Computed values

Crystal  Symmetry  Theory  Computed smallest direct gap [eV]
Y5AlN6  Cmmm, No. 65  r²SCAN  0.929